First-principles data

| Crystal | Symmetry | Case | Theory | Remark | Result |
|---|---|---|---|---|---|
| AuGeSb | P3m1, No. 156 | - | hybrid DFT (HSE06) | - | frequency of the lowest Γ-point optical mode (negative values denote imaginary frequencies) 91.93 cm-1 |
| CuSnPTe | R3m | on the lattice of CuSnAsTe | PET-MAD-S 1.6 (machine-learned potential) | without LO-TO splitting | ω_max(Γ) 316 cm-1 |
| BeCdSe2 | Pmc21, No. 26 | - | PET-OMAD-S (machine-learned potential) | without LO-TO splitting | ω_max(Γ) 517 cm-1 |
| BaCd2C3N6 | C2/m, No. 12 | - | DFT (PBEsol) | - | volume per atom 15 Å3/atom |
| HfZrNi4Cu6 | Immm, No. 71 | - | DFT (LDA) | doubtful: it includes the strain energy of another functional's geometry | heat of formation -0.2 eV atom⁻¹ |
| MgCdZn3S5 | R3m, No. 160 | - | PET-OMat-S+D3(BJ) (machine-learned potential) | without LO-TO splitting | ω_max(Γ) 398 cm-1 |
| Sr2SCl2 | R-3m, No. 166 | - | rVV10 | - | volume per atom 30 Å3/atom |
| Li2Ga2S3Se | C2, No. 5 | applied [001]–[010] shear of +2.25% | DFT (PBEsol) | - | static k value 8 |
| Ga3PAsSb | Cm, No. 8 | at the lattice parameters of In3PAsSb | DFT (r2SCAN) | - | frequency of the lowest Γ-point optical mode (negative values denote imaginary frequencies) 53.31 cm-1 |
| AgCaAlTe3 | P1, No. 1 | - | SevenNet-l3i5 (machine-learned potential) | doubtful | shear modulus (VRH average) 11.11 GPa; VRH Young's modulus 30.31 GPa; Γ-point frequency of the computational cell's topmost phonon branch 305.5 cm-1; Poisson's ratio (Hill) 0.364; polycrystalline P-wave velocity 3.282 km/s; polycrystalline transverse sound velocity 1.515 km/s |
| SrAl2Si2O8 | P-3 | - | MS0 | - | heat of formation -3.2 eV atom⁻¹ |
| In3Ga2P3As2 | Imm2, No. 44 | (001) plane strained biaxially by +2% | r2SCAN+D4 | - | strain energy Es 6.030 meV/atom; average of the two in-plane principal stresses (tension taken as positive) 1.947 GPa |
| CaTiF6 | Fm-3m | - | M06-SX | - | calculated smallest valence-to-conduction band gap at the same k-point 7.904 eV |
| Sr2HfS4 | Pbam | -1% uniaxial strain along [010] | PET-OMAD-S (machine-learned potential) | - | volume per atom 24 Å3/atom |
| YAu5As | P4/mmm, No. 123 | - | DFT (LDA) | - | calculated E_gap 0.0 eV |
| ScInY2N4 | C2/m, No. 12 | - | TPSS | - | harmonic average of the effective mass of holes over crystal directions 0.675 m_0 |